Crystal  Space group  Method  Result
CsInSn2Te6  No. 1  HSE  theoretical minimum direct energy gap 1.52 eV
AgCs2S4Ta  No. 70  HSEsol  theoretical minimum direct energy gap 3.35 eV; theoretical band gap in the presence of spin-orbit coupling 3.14 eV; D_calc 4.50 g/cm^3; energy above the convex hull of competing phases 17 meV atom⁻¹
Au3RbS2  No. 164  HSE  theoretical minimum direct energy gap 2.73 eV
Tl2ThF6  P-62m  HSE  theoretical minimum direct energy gap 4.70 eV
Ba2H4Pd  No. 62  r²SCAN  theoretical minimum direct energy gap 1.94 eV
Hf2O6Zr  No. 189  HSE  theoretical minimum direct energy gap 3.61 eV
Br3MoSe  No. 12  HSE  theoretical minimum direct energy gap 1.44 eV
CsTlHfO3  I4mm  HSE  theoretical minimum direct energy gap 3.68 eV; D_calc 6.75 g/cm^3
sodium cuprate(III) (NaCuO2)  No. 12  HSE  theoretical minimum direct energy gap 2.92 eV
Cl7Nb3Se  No. 156  HSE  theoretical minimum direct energy gap 1.66 eV
HgS3Te  No. 62  HSE  theoretical minimum direct energy gap 1.01 eV
C2N2S2  C2/c  r2SCAN+D4  theoretical minimum direct energy gap 2.52 eV
KLiTe  No. 129  HSE  theoretical minimum direct energy gap 3.37 eV
Rb2AsTe2  P-1  HSE  theoretical minimum direct energy gap 2.32 eV
BiCoTi  No. 216  HSE  theoretical minimum direct energy gap 2.20 eV
Cu3Fe4O12Sc  No. 204  r2SCAN+U  theoretical minimum direct energy gap 0.91 eV